Calculated properties

Task: estimate the rev-vdW-DF2 result for a 3-atom Cu cluster on α-cristobalite SiO2(101) with 2.4 OSiMe3 and 2.4 OH per nm² (lowest form found, unreacted with the surface) (remark: the same calculation in r2SCAN+rVV10 missed its lab check; an atom lies within the surface; may include a change of the surface itself).
Answer: island binding energy per atom with respect to well-separated adatoms (> 0 if bound) 1.16 eV and ΔE for detaching one adatom to infinite separation on the surface 1.07 eV

Q: What does ωB97M-V//ωB97X-D3(BJ) give for the gas-phase reaction WF6 + Si(OOH)(OSiH3)3 → W(OOSi(OSiH3)3)F5 + HF (second reactant: a molecular model of a hydroperoxide; surface modeled: silica) (remark: not checked against measurements)?
A: The reaction enthalpy ΔH_r (298 K) is 30.7 kJ/mol, the reaction Gibbs energy Δ_rG at 100 °C and 1 bar is 41.8 kJ/mol, the reaction Gibbs energy Δ_rG at 200 °C and 1 bar is 45.9 kJ/mol, the reaction Gibbs energy Δ_rG at 300 °C and 1 bar is 50.0 kJ/mol and the reaction Gibbs energy Δ_rG at 400 °C and 1 bar is 54.2 kJ/mol.

Task: estimate the r2SCAN on r2SCAN+rVV10 geometries result for a free-standing (010) film of 6 cation layers cut from monoclinic (P21/c) ZrO2 (with 3 H2O taken up on each face per 27 Å² cell) (remark: the same calculation in r2SCAN+rVV10 missed its lab check).
Answer: surface energy per unit area (mean of both faces, relative to the crystal and free H2O at 0 K) -0.55 J/m² and energy of adsorption on the initially bare film, per H₂O (negative when energetically favoured) -1.083 eV

Q: What does HSE06 on r2SCAN geometries give for a Zn atom (neighbours O at 1.99, 2.02 and 2.04 Å; H at 1.71 Å; nearest metal Zn at 2.90 Å; 1.71 Å from the defect) at an O vacancy holding one H (charge 0; as H on metal; the missing O was bonded to 2 Ga and 2 Zn; nearest metals Ga at 1.9 Å, Zn at 2.1 Å, Ga at 2.1 Å, Zn at 3.2 Å and Ga at 3.2 Å) in a-Ga-Zn-O (cation ratio Ga:Zn = 2:1) (remark: not checked against measurements; a learned potential made the glass; the isotropic part lacks core polarization; this form is never the stable one in HSE06)?
A: The contact hyperfine coupling to the Zn-67 nucleus is 47.1 MHz, the ⁶⁷Zn hyperfine principal value (smallest in magnitude) is 44.3 MHz, the ⁶⁷Zn hyperfine coupling A_yy (intermediate-magnitude principal value) is 45.2 MHz and the largest-magnitude principal value of the ⁶⁷Zn hyperfine tensor is 51.8 MHz.

Q: What does r2SCAN with semicore states give for an O atom (bonded to 4 Zn at 1.91 to 2.02 Å) in a-In-Zn-O (cation ratio In:Zn = 1:5) (sample 2, generated by quenching, no defect introduced) (remark: such values missed their lab check; a learned potential made the glass)?
A: The nuclear quadrupole coupling constant C_Q of ¹⁷O is 3.32 MHz.

Task: estimate the a collision-limit estimate on PBE0-D3(BJ) result for the gas-phase reaction GeCl3(NHtBu) → GeCl3 + NHtBu (remark: not checked against measurements).
Answer: upper-limit estimate of log10(k_∞ / s⁻¹) at T = 200 °C -14.7, upper-limit estimate of log10(k_∞ / s⁻¹) at T = 300 °C -8.6 and upper-limit estimate of log10(k_∞ / s⁻¹) at T = 400 °C -4.3

Q: What does transition-state theory with Eckart tunneling on r2SCAN-D4//ωB97X-D3(BJ) give for the gas-phase reaction Zr(N(CH3)2)4 + Si(NH2)4 → Zr(NHSi(NH2)3)(N(CH3)2)3 + HN(CH3)2 (second reactant: a molecular model of an amino group; surface modeled: silicon nitride) (remark: not checked against measurements; another of the model's groups binds in the highest saddle, which may lie too low; overstated, as the saddle lies below the reactants)?
A: The log10 k at 100 °C (high-pressure limit, k in cm³ molecule⁻¹ s⁻¹) is -14.4, the log10 k at 200 °C (high-pressure limit, k in cm³ molecule⁻¹ s⁻¹) is -14.8, the log10 k at 300 °C (high-pressure limit, k in cm³ molecule⁻¹ s⁻¹) is -15.0 and the log10 k at 400 °C (high-pressure limit, k in cm³ molecule⁻¹ s⁻¹) is -15.1.

Q: What does r²SCAN give for F on O's site next to interstitial H in beta-Ga2O3 [C2/m] (charge 0, at a 3-fold site of O, C1 symmetry, atom: the defect's H, with 2 Ga as neighbours)?
A: The on-site force constant along the stiffest axis (all other atoms fixed) is 12.2 eV/Å², the on-site force constant along the intermediate principal axis (all other atoms fixed) is 6.39 eV/Å², the on-site force constant along the softest direction (all other atoms fixed) is 3.74 eV/Å² and the harmonic ZPE(H) − ZPE(D) is 74 meV.

Task: estimate the r²SCAN result for interstitial H in amorphous In-Ga-Zn-O with an In:Ga:Zn atomic ratio of 3:1:1 (q = -1, hydroxyl site: O coordinated by Zn (2.05 Å), In (2.21 Å), In (2.50 Å), next O 1.76 Å away from H) (remark: a learned potential made the glass; this method's wavenumbers just missed their lab check).
Answer: O-H stretching vibration wavenumber without anharmonic correction 3421 cm-1, O–H distance 0.979 Å and net atomic charge of H from Bader analysis 0.62 e

Task: estimate the ωB97M-V//ωB97X-D3(BJ) result for gaseous Mo(CO)(PF3) (name: carbonyl(trifluorophosphine)molybdenum) (remark: not checked against measurements; a ground state's spin is unsure).
Answer: vertical ionization energy 7.44 eV, adiabatic ionisation energy 6.67 eV and EA_ad 1.37 eV

Task: estimate the HSE06 result for osmium replacing silicon (Os_Si) in 4H-SiC (ground-state configuration in each charge state) (remark: its two charges lie on unlike sites or axes; not checked against measurements).
Answer: thermodynamic transition level ε(+1/0) relative to the valence band maximum at a hydrostatic volumetric strain of -1.5% 1.057 eV, thermodynamic transition level ε(+1/0) relative to the valence band maximum at a hydrostatic volumetric strain of +1.5% 1.033 eV, thermodynamic transition level ε(+1/0) relative to the valence band maximum under -2% biaxial strain in the (001) plane 0.961 eV, thermodynamic transition level ε(+1/0) relative to the valence band maximum under +2% biaxial strain in the (001) plane 0.969 eV, CTL (+1/0) from the valence band edge at -1% strain, [100] uniaxial loading, most favourable orientation 0.985 eV and CTL (+1/0) from the valence band edge at +1% strain, [100] uniaxial loading, most favourable orientation 1.016 eV

Q: What does r2SCAN+rVV10 give for Hf(NEtMe)4 adsorbed on amorphous Al2O3 with 7.2 F per nm² (associative (non-dissociative) adsorption at 0.45 nm⁻²) (remark: one small patch, and a learned potential made the glass; the surface is metastable, as it has a lower form; a bond of the surface opens)?
A: The shortest interfacial Hf-F bond, adsorbate Hf to substrate F is 2.23 Å, the shortest interfacial N-Al bond, adsorbate N to substrate Al is 1.93 Å, the largest Δr(Hf–N) upon adsorption is 0.207 Å, the largest Δr(C–N) upon adsorption is 0.057 Å and the largest Δr(C–H) upon adsorption is -0.013 Å.

Task: estimate the transition-state theory on ωB97M-V//r2SCAN+rVV10 result for trichloro(cyclopentadienyl)hafnium adsorbed on amorphous HfO₂ surface with an OH density of 6.7 nm⁻² (1.19 nm² supercell) (remark: not checked against measurements; one patch of a glass that a learned potential made).
Answer: E_a(molecular desorption, 250 °C) in the Arrhenius rate law 2.44 eV, log10 k_des (k_des in s⁻¹) for desorption of the intact molecule at 150 °C -9.8, log10 k_des (k_des in s⁻¹) for desorption of the intact molecule at 250 °C -4.3, log10 k_des (k_des in s⁻¹) for desorption of the intact molecule at 350 °C -0.5 and log10 k_des (k_des in s⁻¹) for desorption of the intact molecule at 450 °C 2.2

Q: What does rev-vdW-DF2//r2SCAN+rVV10 give for SiMe3(NMe2) adsorbed on bare GaAs(110) (associative (non-dissociative) adsorption at 0.74 nm⁻²) (remark: the same calculation in r2SCAN+rVV10 missed its lab check)?
A: The energy of adsorption, negative when adsorption is favorable is -0.81 eV.

Task: estimate the r²SCAN result for Ru (hcp) sigma-7 (213̄0)[0001] symmetric tilt boundary containing Al (one Ru atom replaced by solute per 0.61 nm² of GB, 1.1 Å from the boundary plane) (remark: this method missed its lab check).
Answer: impurity segregation energy with respect to the substitutional position in bulk Ru (negative = attractive) -0.36 eV

Task: estimate the LAK on r2SCAN geometries result for an O atom (bonded to 1 In, 1 Ga and 2 Zn at 2.00 to 2.36 Å) in a-InGaZnO₄ model prepared by cooling at 3 K/ps (sample 3, generated by quenching, no defect introduced) (remark: such values missed their lab check; a learned potential made the glass).
Answer: nuclear quadrupole coupling constant C_Q of ¹⁷O 2.25 MHz

Task: estimate the DD-RSH-CAM result for interstitial hydrogen (Hᵢ) in rock salt MgO (remark: the host's gap may be too wide; this method missed its lab check).
Answer: (-1/+1) level relative to the valence band maximum 6.26 eV and (-1/+1) level's depth below the conduction band minimum 2.27 eV

Q: What does r2SCAN on r2SCAN+rVV10 geometries give for a C atom (in C7H6O; bonded to H, O and C, and to N of the surface) of reacted benzaldehyde (inserted into a surface Si-N bond) on amorphous Si₃N₄ (NH₂: 4.3 nm⁻², NH: 4.3 nm⁻²) (θ = 0.86 nm⁻²) (remark: one small patch, and a learned potential made the glass; the surface is metastable, as it has a lower form; other products may be lower)?
A: The Bader charge on C in the ground state is 0.85 e, the QTAIM charge of C in the presence of the core hole, including the hole's charge is -0.24 e and the screening electrons gained by the adsorbate with the core hole (Bader count, which overstates charge transfer) is 0.66.

Task: estimate the PBE0-D3(BJ)/SMD//B3LYP-D4 with no outer waters result for the binding of the H₃SiO₄⁻ anion to [Ga(H₃SiO₄)(H₂O)₅]²⁺ yielding [Ga(H₃SiO₄)₂(H₂O)₄]⁺ + H₂O in water (ligand, in any protonation state: silicate) (remark: the same calculation in ωB97M-V/SMD missed its lab check; the method's mean absolute error on like measurements is 8.8 log units).
Answer: lg K for complex formation at 25 °C 17.2

Q: What does HSE06 give for free-standing 1T-SnSe₂ monolayer with Si at the Sn site (remark: such sites, shapes and spins missed their lab check)?
A: The spin magnetic moment per supercell, charge state 0 is 0.0 μ_B, the minimum Si–Se distance for defect charge 0 is 2.51 Å and the Bader charge on Si (q = 0) is 1.81 e.

Q: What does harmonic transition-state theory on RPBE//rev-vdW-DF2 give for Ir(CH₂CHCH₂)(CO)₃(a) → Ir(CO)₃(a) + CH₂CHCH₂(a) on the iridium (111) surface (remark: it probably has a faster way to split)?
A: The lg(k_rev/s⁻¹) at 300 °C, site-normalised, unit coverages is -3.8 and the base-10 logarithm of the reactive sticking coefficient at 300 °C is -0.8.

Q: What does harmonic transition-state theory on RPBE//rev-vdW-DF2 give for the formation of MoO₂(NH₂)Cl* and H* from MoO₂(NH₃)Cl* on the Mo/N-terminated β-Mo₂N(001) slab?
A: The log10 k_f(200 °C) in s⁻¹ is 5.7, the log10 k_f(300 °C) in s⁻¹ is 6.8, the log10 k_f(400 °C) in s⁻¹ is 7.6 and the lg(k_rev/s⁻¹) at 300 °C, site-normalised, unit coverages is -0.8.

Task: estimate the r2SCAN+rVV10 result for a 4-layer stack of WSe2 in AbA BcB CbC AcA stacking (sites lettered from the bottom, anions in capitals).
Answer: vdW gap d_vdW between layers 1 and 2 from the bottom (atomic plane to atomic plane) 3.278 Å, vdW gap d_vdW between layers 2 and 3 from the bottom (atomic plane to atomic plane) 3.259 Å and vdW gap d_vdW between layers 3 and 4 from the bottom (atomic plane to atomic plane) 3.278 Å

Q: What does B2GP-PLYP-D3(BJ)//ωB97X-D3(BJ) give for gaseous ZnMe(OMe) (name: methoxo(methyl)zinc) (remark: not checked against measurements; the ion is at best metastable)?
A: The EA_ad is -0.18 eV and the anion vertical electron detachment energy (VEDE) is 0.62 eV.